Within r2SCAN molecular dynamics, the N primary knock-on atom (PKA) in hexagonal AlN (No. 186) (wurtzite, coordinated by 4 Al, 192-atom supercell at 0 K, recoil direction about 3° from [11-20] and 38° from the direction to a bonded neighbor, impact parameter 0.2 Å with the N atom 3.1 Å ahead, single trajectory at a recoil energy of 20.6 eV) is found to have a final N<sub>vac</sub>(Al) of 0.00, a final N<sub>vac</sub>(N) of 1, a final count of defect atoms (interstitials + shifted atoms + antisites) of 2, a number of same-species replacements of 0.00 and a final distance of the primary recoil atom from its original lattice site of 3.6 angstrom.
A recoiling O atom in Al2O3 (corundum structure, bonded to 4 Al, 190-atom cell at 0 K, kicked about 3° off the line of one of its bonds, towards that neighbour, 3° from pointing at a bonded neighbour, 120° from the c axis, on a line that passes 0.1 Å from the Al atom 1.9 Å ahead, one trajectory after a recoil of 42.8 eV) was studied in r2SCAN molecular dynamics, where its final N<sub>vac</sub>(Al) equals 1, its final N<sub>vac</sub>(O) equals 0.00, its final count of defect atoms (interstitials + shifted atoms + antisites) equals 1, its number of same-species replacements equals 0.00 and its final distance of the primary recoil atom from its original lattice site equals 0.1 angstrom.